Simulation summary

We ran transition-state theory on r2SCAN+rVV10 on (cyclopentadienyl)tris(dimethylamido)hafnium adsorbed on a full inhibitor layer of butylphosphonic acid (bound by BuPO3H2 + OH* → PC4H10O3* + H2O; 3.4 per nm²), less one molecule per cell, on a-SiO2 slab with 4.1 surface OH per nm² (1.45 nm² supercell, gas pressure 10 Pa) (remark: not checked against measurements; one patch of a glass that a learned potential made; the slab has a lower form; with estimated vibrations) and found that its log10(θ) at adsorption-desorption equilibrium for the intact molecule, 250 °C, reactions ignored is -6.2.